{"compound": "Al16Ir19Si26", "space_group": "C2, no. 5", "system": "neutral Ir monovacancy (VIr), at the Ir-rich extreme", "method": "r2SCAN", "energy of formation [eV]": 0.6}
{"compound": "IrBaAs2", "space_group": "C2/m, no. 12", "method": "r2SCAN", "atomic volume [Å³ per atom]": 23}